First-principles data

## 4-atom Zn cluster on the bare, p(2×2)-reconstructed Si(100) surface with buckled dimers, lowest-lying isomer found, unreacted with the support
r2SCAN+rVV10 results
remark: this method missed its lab check
−E_form per atom of the adsorbed cluster, relative to isolated adatoms (positive = stable): 0.17 eV
formation energy per metal atom (reference: bulk metal): 0.01 eV
binding energy per atom relative to free atoms (positive = bound): 1.68 eV
energy to split into supported clusters of 2 and 2 atoms: -0.10 eV

## a 3-atom Re cluster on monolayer h-BN, lowest form found, unreacted with the surface
rev-vdW-DF2 results
remark: the same calculation in r2SCAN+rVV10 missed its lab check
−E_form per atom of the adsorbed cluster, relative to isolated adatoms (positive = stable): 2.95 eV
adatom detachment energy (one atom, final state an isolated adatom): 4.35 eV
formation energy per metal atom (reference: bulk metal): 4.94 eV
binding energy per atom relative to free atoms (positive = bound): 3.14 eV

## adsorbed rhenium cluster of 5 atoms on single-layer MoSe₂, lowest-lying isomer found, unreacted with the support
PBEsol results
remark: the same calculation in r2SCAN+rVV10 missed its lab check; rests on an intact structure that is metastable against reacting with the surface
−E_form per atom of the adsorbed cluster, relative to isolated adatoms (positive = stable): 3.28 eV
adatom detachment energy (one atom, final state an isolated adatom): 4.41 eV
energy to split into supported clusters of 3 and 2 atoms: 5.59 eV

## a 5-atom Fe cluster on TiN(111), with a full layer of O in the places of the next N, lowest form found, unreacted with the surface
RPBE results
remark: the same calculation in r2SCAN+rVV10 missed its lab check; a larger cell may hold a lower, longer shape; an idealized termination
−E_form per atom of the adsorbed cluster, relative to isolated adatoms (positive = stable): 0.28 eV
adatom detachment energy (one atom, final state an isolated adatom): 0.51 eV
formation energy per metal atom (reference: bulk metal): 1.69 eV
binding energy per atom relative to free atoms (positive = bound): 2.58 eV

## Sb_6/1T-SnS₂ (monolayer), lowest-lying isomer found, unreacted with the support
rev-vdW-DF2 results
remark: the same calculation in r2SCAN+rVV10 missed its lab check; a cluster changed between flat and heaped in this method; the flat form isn't level
−E_form per atom of the adsorbed cluster, relative to isolated adatoms (positive = stable): 1.03 eV
adatom detachment energy (one atom, final state an isolated adatom): 0.89 eV
binding energy per atom relative to free atoms (positive = bound): 2.54 eV
energy to split into supported clusters of 4 and 2 atoms: 1.07 eV
energy to split into supported clusters of 3 and 3 atoms: 0.89 eV

## adsorbed bismuth cluster of 5 atoms on single-layer MoTe₂, lowest-lying isomer found, unreacted with the support
rev-vdW-DF2 results
remark: the same calculation in r2SCAN+rVV10 missed its lab check
−E_form per atom of the adsorbed cluster, relative to isolated adatoms (positive = stable): 1.84 eV
adatom detachment energy (one atom, final state an isolated adatom): 1.45 eV
binding energy per atom relative to free atoms (positive = bound): 2.30 eV
energy to split into supported clusters of 3 and 2 atoms: 2.09 eV

## a 5-atom Al cluster on α-cristobalite SiO2(101) with 2.4 OSiMe3 and 2.4 OH per nm², lowest form found, unreacted with the surface
rev-vdW-DF2 results
remark: the same calculation in r2SCAN+rVV10 missed its lab check; may include a change of the surface itself; an atom lies within the surface; includes the cost of raising sunken adatoms to the surface; rests on an intact structure that is metastable against reacting with the surface
−E_form per atom of the adsorbed cluster, relative to isolated adatoms (positive = stable): 1.06 eV
adatom detachment energy (one atom, final state an isolated adatom): 1.62 eV

## cluster of 2 Rh atoms on pristine, unpassivated wurtzite ZnO(101̄0), lowest-lying isomer found, unreacted with the support
HSE06+D3(BJ)//r2SCAN+rVV10 results
remark: the same calculation in r2SCAN+rVV10 missed its lab check; the intact adatom is only metastable; rests on an intact structure that is metastable against reacting with the surface
−E_form per atom of the adsorbed cluster, relative to isolated adatoms (positive = stable): 0.63 eV
adatom detachment energy (one atom, final state an isolated adatom): 1.26 eV

## Zn_2/1T-PtSe₂ (monolayer), lowest-lying isomer found, unreacted with the support
PBEsol results
remark: the same calculation in r2SCAN+rVV10 missed its lab check
−E_form per atom of the adsorbed cluster, relative to isolated adatoms (positive = stable): 0.11 eV
adatom detachment energy (one atom, final state an isolated adatom): 0.22 eV
formation energy per metal atom (reference: bulk metal): 1.11 eV
binding energy per atom relative to free atoms (positive = bound): 0.48 eV

## a 6-atom Mg cluster on Al(111), lowest form found, unreacted with the surface
PBEsol results
remark: the same calculation in r2SCAN+rVV10 missed its lab check
−E_form per atom of the adsorbed cluster, relative to isolated adatoms (positive = stable): 0.33 eV
adatom detachment energy (one atom, final state an isolated adatom): 0.42 eV
formation energy per metal atom (reference: bulk metal): 0.19 eV
binding energy per atom relative to free atoms (positive = bound): 1.53 eV
energy to split into supported clusters of 4 and 2 atoms: 0.57 eV
energy to split into supported clusters of 3 and 3 atoms: 0.60 eV

## Re2 cluster adsorbed on the bare theta-TaN(0001) surface with Ta termination, lowest-lying isomer found, unreacted with the support
RPBE results
remark: the same calculation in r2SCAN+rVV10 missed its lab check
−E_form per atom of the adsorbed cluster, relative to isolated adatoms (positive = stable): -0.09 eV
adatom detachment energy (one atom, final state an isolated adatom): -0.19 eV
formation energy per metal atom (reference: bulk metal): 0.89 eV
binding energy per atom relative to free atoms (positive = bound): 6.15 eV

## a 2-atom Ni cluster on hydroxylated monoclinic HfO2(-111), with 2.3 terminal OH and 2.3 bridging OH per nm², lowest form found, unreacted with the surface
rev-vdW-DF2 results
remark: the same calculation in r2SCAN+rVV10 missed its lab check; a cluster changed between flat and heaped in this method; the heaped form may be barely stable, or a saddle
−E_form per atom of the adsorbed cluster, relative to isolated adatoms (positive = stable): -0.24 eV
adatom detachment energy (one atom, final state an isolated adatom): -0.48 eV
formation energy per metal atom (reference: bulk metal): 2.13 eV

## 6-atom niobium cluster on an unsupported MoS₂ monolayer with one out of 16 upper-layer S atoms missing, lowest-lying isomer found, unreacted with the support
rev-vdW-DF2 results
remark: the same calculation in r2SCAN+rVV10 missed its lab check; each separated part has a vacancy of its own; rests on an intact structure that is metastable against reacting with the surface
−E_form per atom of the adsorbed cluster, relative to isolated adatoms (positive = stable): -0.28 eV
adatom detachment energy (one atom, final state an isolated adatom): 0.32 eV
energy to split into supported clusters of 4 and 2 atoms: 0.57 eV
energy to split into supported clusters of 3 and 3 atoms: 1.53 eV

## 2-atom W cluster on clean TiSi₂(001) in the C54 structure, lowest-lying isomer found, unreacted with the support
PBEsol results
remark: the same calculation in r2SCAN+rVV10 missed its lab check; rests on an intact structure that is metastable against reacting with the surface; the thin slab distorts; the surface is metastable, as it has a lower form
−E_form per atom of the adsorbed cluster, relative to isolated adatoms (positive = stable): 0.69 eV
adatom detachment energy (one atom, final state an isolated adatom): 1.38 eV
formation energy per metal atom (reference: bulk metal): 2.43 eV
binding energy per atom relative to free atoms (positive = bound): 6.71 eV

## Au_4 cluster on the clean NiAl(110) surface, lowest-lying isomer found, unreacted with the support
r2SCAN+rVV10 results
remark: this method missed its lab check; a larger cell may hold a lower, longer shape
−E_form per atom of the adsorbed cluster, relative to isolated adatoms (positive = stable): 0.10 eV
adatom detachment energy (one atom, final state an isolated adatom): 0.15 eV
formation energy per metal atom (reference: bulk metal): 0.07 eV
binding energy per atom relative to free atoms (positive = bound): 3.75 eV
energy to split into supported clusters of 2 and 2 atoms: 0.24 eV

## adsorbed tungsten cluster of 5 atoms on clean monoclinic WO₃(001), lowest-lying isomer found, unreacted with the support
r2SCAN+rVV10 results
remark: this method missed its lab check; may include a change of the surface itself; an atom lies within the surface; includes the cost of raising sunken adatoms to the surface; rests on an intact structure that is metastable against reacting with the surface
−E_form per atom of the adsorbed cluster, relative to isolated adatoms (positive = stable): -0.41 eV
adatom detachment energy (one atom, final state an isolated adatom): -0.04 eV

## a 2-atom Al cluster on bare rutile TiO2(110), lowest form found, unreacted with the surface
rev-vdW-DF2 results
remark: the same calculation in r2SCAN+rVV10 missed its lab check; an atom lies within the surface; the lowest form lies wholly beneath the top layer; the intact adatom is only metastable; the program warned about an electronic state; depends on the slab's thickness
−E_form per atom of the adsorbed cluster, relative to isolated adatoms (positive = stable): -0.14 eV
adatom detachment energy (one atom, final state an isolated adatom): -0.28 eV

## In_2 cluster on the clean RuAl(110) surface, lowest-lying isomer found, unreacted with the support
PBEsol results
remark: the same calculation in r2SCAN+rVV10 missed its lab check
−E_form per atom of the adsorbed cluster, relative to isolated adatoms (positive = stable): 0.01 eV
adatom detachment energy (one atom, final state an isolated adatom): 0.02 eV
binding energy per atom relative to free atoms (positive = bound): 3.57 eV

## Rh(111)-supported Sn4 cluster, lowest-lying isomer found, unreacted with the support
RPBE results
remark: the same calculation in r2SCAN+rVV10 missed its lab check; the program warned about an electronic state
−E_form per atom of the adsorbed cluster, relative to isolated adatoms (positive = stable): 0.05 eV
adatom detachment energy (one atom, final state an isolated adatom): 0.05 eV
binding energy per atom relative to free atoms (positive = bound): 4.12 eV
energy to split into supported clusters of 2 and 2 atoms: 0.03 eV

## Fe_5 cluster on the clean TaC(100) surface, lowest-lying isomer found, unreacted with the support
r2SCAN+rVV10 results
remark: this method missed its lab check; its magnetic state differs between methods
−E_form per atom of the adsorbed cluster, relative to isolated adatoms (positive = stable): 0.73 eV
adatom detachment energy (one atom, final state an isolated adatom): 0.77 eV
formation energy per metal atom (reference: bulk metal): 0.97 eV
binding energy per atom relative to free atoms (positive = bound): 3.92 eV
energy to split into supported clusters of 3 and 2 atoms: 1.47 eV

## a 2-atom Zn cluster on Ag(111), lowest form found, unreacted with the surface
RPBE results
remark: the same calculation in r2SCAN+rVV10 missed its lab check
−E_form per atom of the adsorbed cluster, relative to isolated adatoms (positive = stable): 0.04 eV
adatom detachment energy (one atom, final state an isolated adatom): 0.08 eV
formation energy per metal atom (reference: bulk metal): 0.35 eV
binding energy per atom relative to free atoms (positive = bound): 0.39 eV

## a 6-atom Rh cluster on bare monoclinic ZrO2(-111), lowest form found, unreacted with the surface
rev-vdW-DF2 results
remark: the same calculation in r2SCAN+rVV10 missed its lab check; rests on an intact structure that is metastable against reacting with the surface
−E_form per atom of the adsorbed cluster, relative to isolated adatoms (positive = stable): 1.32 eV
adatom detachment energy (one atom, final state an isolated adatom): 1.55 eV

## Ti_5 cluster on β-Si₃N₄(101̄0) with 4.5 NH₂ and 4.5 NH groups per nm², lowest-lying isomer found, unreacted with the support
r2SCAN+rVV10 results
remark: this method missed its lab check; may include a change of the surface itself; a much lower form may have been missed; rests on an intact structure that is metastable against reacting with the surface; the flat form isn't level
−E_form per atom of the adsorbed cluster, relative to isolated adatoms (positive = stable): 1.40 eV
adatom detachment energy (one atom, final state an isolated adatom): 1.65 eV
formation energy per metal atom (reference: bulk metal): 2.00 eV
binding energy per atom relative to free atoms (positive = bound): 2.87 eV
energy to split into supported clusters of 3 and 2 atoms: 2.67 eV

## 3-atom iridium cluster supported on hydroxylated α-Al₂O₃(0001) bearing 15.3 bridging OH per square nanometre, lowest-lying isomer found, unreacted with the support
rev-vdW-DF2 results
remark: the same calculation in r2SCAN+rVV10 missed its lab check; the intact adatom is only metastable
−E_form per atom of the adsorbed cluster, relative to isolated adatoms (positive = stable): 2.23 eV
adatom detachment energy (one atom, final state an isolated adatom): 3.28 eV

## Mg_6 cluster on the clean TiC(100) surface, lowest-lying isomer found, unreacted with the support
PBEsol results
remark: the same calculation in r2SCAN+rVV10 missed its lab check; a larger cell may hold a lower, longer shape
−E_form per atom of the adsorbed cluster, relative to isolated adatoms (positive = stable): 0.69 eV
adatom detachment energy (one atom, final state an isolated adatom): 1.08 eV
formation energy per metal atom (reference: bulk metal): 0.05 eV
binding energy per atom relative to free atoms (positive = bound): 1.67 eV
energy to split into supported clusters of 4 and 2 atoms: 1.03 eV
energy to split into supported clusters of 3 and 3 atoms: 1.28 eV

## a 6-atom Mn cluster on Ru(0001), with a quarter layer of O in hcp hollows (2×2), lowest form found, unreacted with the surface
RPBE results
remark: the same calculation in r2SCAN+rVV10 missed its lab check; a larger cell may hold a lower, longer shape; rests on an intact structure that is metastable against reacting with the surface; a cluster reacted with the surface in this method
−E_form per atom of the adsorbed cluster, relative to isolated adatoms (positive = stable): 0.26 eV
adatom detachment energy (one atom, final state an isolated adatom): 0.11 eV
binding energy per atom relative to free atoms (positive = bound): 2.79 eV
energy to split into supported clusters of 4 and 2 atoms: -0.04 eV
energy to split into supported clusters of 3 and 3 atoms: -0.04 eV

## a 6-atom Fe cluster on bare CoSi2(111), ending in a Si-Co-Si trilayer, lowest form found, unreacted with the surface
r2SCAN+rVV10 results
remark: this method missed its lab check; the flat form isn't level
−E_form per atom of the adsorbed cluster, relative to isolated adatoms (positive = stable): -0.86 eV
adatom detachment energy (one atom, final state an isolated adatom): -0.82 eV
formation energy per metal atom (reference: bulk metal): 0.19 eV
binding energy per atom relative to free atoms (positive = bound): 4.69 eV
energy to split into supported clusters of 4 and 2 atoms: -0.76 eV
energy to split into supported clusters of 3 and 3 atoms: -1.05 eV

## Sb_5/1T-HfS₂ (monolayer), lowest-lying isomer found, unreacted with the support
PBEsol results
remark: the same calculation in r2SCAN+rVV10 missed its lab check
−E_form per atom of the adsorbed cluster, relative to isolated adatoms (positive = stable): 1.66 eV
adatom detachment energy (one atom, final state an isolated adatom): 1.64 eV
binding energy per atom relative to free atoms (positive = bound): 2.68 eV
energy to split into supported clusters of 3 and 2 atoms: 2.29 eV

## Ta(110)-supported Zn2 cluster, lowest-lying isomer found, unreacted with the support
PBEsol results
remark: the same calculation in r2SCAN+rVV10 missed its lab check
−E_form per atom of the adsorbed cluster, relative to isolated adatoms (positive = stable): 0.05 eV
adatom detachment energy (one atom, final state an isolated adatom): 0.10 eV
formation energy per metal atom (reference: bulk metal): -0.26 eV
binding energy per atom relative to free atoms (positive = bound): 1.85 eV

## Nb_5 cluster on the clean GaAs(110) surface, lowest-lying isomer found, unreacted with the support
r2SCAN+rVV10 results
remark: this method missed its lab check; an atom lies within the surface; rests on an intact structure that is metastable against reacting with the surface
−E_form per atom of the adsorbed cluster, relative to isolated adatoms (positive = stable): 1.09 eV
formation energy per metal atom (reference: bulk metal): 1.40 eV
binding energy per atom relative to free atoms (positive = bound): 5.36 eV
energy to split into supported clusters of 3 and 2 atoms: 0.89 eV

## cluster of 4 gold atoms on the tungsten (110) surface with half a monolayer of oxygen ordered (2×1) in threefold hollow sites, lowest-lying isomer found, unreacted with the support
r2SCAN+rVV10 results
remark: this method missed its lab check; a larger cell may hold a lower, longer shape
−E_form per atom of the adsorbed cluster, relative to isolated adatoms (positive = stable): -0.01 eV
adatom detachment energy (one atom, final state an isolated adatom): -0.50 eV
formation energy per metal atom (reference: bulk metal): 0.34 eV
binding energy per atom relative to free atoms (positive = bound): 3.48 eV
energy to split into supported clusters of 2 and 2 atoms: -0.38 eV

## Cu_3 cluster on the clean RuO₂(110) surface, lowest-lying isomer found, unreacted with the support
r2SCAN+rVV10 results
remark: this method missed its lab check; the slab's magnetism may be an artefact
−E_form per atom of the adsorbed cluster, relative to isolated adatoms (positive = stable): 0.61 eV
adatom detachment energy (one atom, final state an isolated adatom): 0.66 eV